Calculated properties

According to PBEsol, Cd substituting for Nb in β-Nb2C (P-31m) (1 in 18) has a substitution energy E_sub of 3.48 eV.
According to r²SCAN+D3(BJ), N substituting for S (site 2 of 4) in HfTiS2Se2 (P3m1) (1 in 12) (remark: doubtful) has a substitution energy E_sub of 1.24 eV.
At the r²SCAN+rVV10 level, an Ag atom occupying a Mg lattice site (Ag_Mg) in MgCuIn₄ (#140) (1-in-4 replacement) shows a substitution energy E_sub of 0.11 eV.
At the r2SCAN level, Ba substituting for Rb in Rb2LiInF6 (Fm-3m) (1 in 8) shows a substitution energy E_sub of -0.42 eV.
At the WC level, Bi substituting for Te in Ag2ZnSnS3Te (P1) (1 in 5) (remark: doubtful: it includes the strain energy of another functional's geometry) shows a substitution energy E_sub of 0.84 eV.
At the HSE06 level, Ru substituting for In in PdIn (Pm-3m) (1 in 16) shows a substitution energy E_sub of 2.42 eV.
At the r²SCAN+rVV10 level, a Pb atom occupying a Tl lattice site (Pb_Tl) in KTlI₂ (#166) (1-in-7 replacement) shows a substitution energy E_sub of 1.76 eV.
At the LDA level, Au substituting for Ni in Ag3Cu2NiSn2 (P-4m2) (1 in 4) (remark: doubtful: it includes the strain energy of another functional's geometry) shows a substitution energy E_sub of -0.30 eV.
According to WC, a Ta atom occupying a Cd lattice site (Ta_Cd) in wurtzite-stannite Cu₂CdSiS₄ (1-in-4 replacement) (remark: doubtful: it includes the strain energy of another functional's geometry) has a substitution energy E_sub of 2.45 eV.
According to WC, a Ta atom occupying a W lattice site (Ta_W) in WRh₃ (#194) (1-in-6 replacement) (remark: doubtful: it includes the strain energy of another functional's geometry) has a substitution energy E_sub of -1.31 eV.
According to HSE06, Cl substituting for Se (next to 2 Hf and 1 Te) in a sheet of HfTeSe4 (1 in 24) (remark: doubtful: it includes the strain energy of another functional's geometry) has a substitution energy E_sub of 0.00 eV.
According to r2SCAN, a Zn atom occupying a Ge lattice site (Zn_Ge) (6-fold site) in Ta₁₀Ge₇ (#162) (1-in-14 replacement) has a substitution energy E_sub of 0.68 eV.
At the LDA level, a Bi atom occupying an As lattice site (Bi_As) in CdAs₂ (#98) (1-in-16 replacement) (remark: doubtful: it includes the strain energy of another functional's geometry) shows a substitution energy E_sub of 0.43 eV.
According to r2SCAN, a K atom occupying a Ba lattice site (K_Ba) in BaIrF₆ (#166) (1-in-8 replacement) (remark: doubtful: the run may have ended in a false, metastable or unconverged electronic or spin state) has a substitution energy E_sub of 3.88 eV.
According to HSE06, a Pb atom occupying an As lattice site (Pb_As) (5-fold site) in LaIrPdAs₂ (#129) (1-in-16 replacement) (remark: doubtful: it includes the strain energy of another functional's geometry) has a substitution energy E_sub of 1.24 eV.
At the vdW-DF3-opt1 level, a Sb atom occupying a Si lattice site (Sb_Si) in HfSiC₂ (#115) (1-in-8 replacement) shows a substitution energy E_sub of 2.11 eV.